DFT results

Formula; Space group; System; Functional; Result
orthorhombic Zr2NbN3; Immm, No. 71; (010) facet, 9.1 Å slab; PBE; "⟨dNN⟩ 2.204 Å; height difference between the highest and lowest nuclei in the film 7.003 Å; smallest interatomic separation 2.122 Å"
fluorite-type CoSi2; -; (111) facet, 9.2 Å slab; LDA; "⟨dNN⟩ 2.276 Å; height difference between the highest and lowest nuclei in the film 7.481 Å; smallest interatomic separation 2.257 Å"
CdHgBeTe3; P3m1; (11-20) surface, 6.7 Å film; PBE; "⟨dNN⟩ 2.621 Å; height difference between the highest and lowest nuclei in the film 5.119 Å; smallest interatomic separation 2.391 Å"
CrMn2Se3; Immm; (100) surface, 5.6 Å film; PBEsol; "⟨dNN⟩ 2.521 Å; height difference between the highest and lowest nuclei in the film 3.581 Å; smallest interatomic separation 2.467 Å"
monoclinic RuCo5; P2/m, No. 10; (001) facet, 12.4 Å slab; PBE; "⟨dNN⟩ 2.477 Å; height difference between the highest and lowest nuclei in the film 10.35 Å; smallest interatomic separation 2.452 Å"
HfSn3Te8; -; freestanding sheet; r²SCAN; "⟨dNN⟩ 2.922 Å; thickness t measured between outermost atomic centres 3.549 Å; unit-cell parameter a 4.016 Å; unit-cell edge length b 14.52 Å; mean interatomic distance between tellurium and its 3 nearest neighbouring atoms 2.943 Å"
Li2HfN2; P-3m1; (10-11) surface, 5.0 Å film; PBE; "⟨dNN⟩ 2.045 Å; height difference between the highest and lowest nuclei in the film 4.424 Å; smallest interatomic separation 1.933 Å"
A-type Sc2O3; -; (0001) facet, 11.1 Å slab; PBEsol; "⟨dNN⟩ 2.101 Å; height difference between the highest and lowest nuclei in the film 9.595 Å; smallest interatomic separation 2.021 Å"
ZnSnN2; R3m; (11-20) surface, 6.8 Å film; PBE; "⟨dNN⟩ 1.998 Å; height difference between the highest and lowest nuclei in the film 5.306 Å; smallest interatomic separation 1.941 Å"
monoclinic ordered Hf0.5Zr0.5O2; P2_1, No. 4; (001) facet, 5.3 Å slab; PBE; "⟨dNN⟩ 1.982 Å; height difference between the highest and lowest nuclei in the film 4.597 Å; smallest interatomic separation 1.917 Å"
rhombohedral MoSeTe; R3m, No. 160; freestanding sheet, 3L; PBE+D3(BJ); "⟨dNN⟩ 2.595 Å; thickness t measured between outermost atomic centres 16.70 Å; average interlayer distance d 6.607 Å"
cubic Co; Fm-3m, No. 225; (001) facet, 19.1 Å slab; PBEsol; "⟨dNN⟩ 2.431 Å; height difference between the highest and lowest nuclei in the film 17.20 Å; smallest interatomic separation 2.403 Å"
InPb; R-3m; (11-20) surface, 7.0 Å film; PBE; "⟨dNN⟩ 3.281 Å; height difference between the highest and lowest nuclei in the film 4.763 Å; smallest interatomic separation 3.258 Å"
Ru; -; (0001) facet, 8.5 Å slab; PBEsol; "⟨dNN⟩ 2.572 Å; height difference between the highest and lowest nuclei in the film 6.234 Å; smallest interatomic separation 2.572 Å"
monoclinic CoNiGeSi; P2_1/m, No. 11; (010) facet, 6.5 Å slab; PBEsol; "⟨dNN⟩ 2.237 Å; height difference between the highest and lowest nuclei in the film 4.918 Å; smallest interatomic separation 2.188 Å"
monoclinic ordered SnS1.5Se0.5; C2/m, No. 12; freestanding sheet, 1L nanosheet; r2SCAN+D3(BJ); "⟨dNN⟩ 2.592 Å; thickness t measured between outermost atomic centres 3.075 Å; unit-cell parameter a 3.699 Å; unit-cell edge length b 6.399 Å"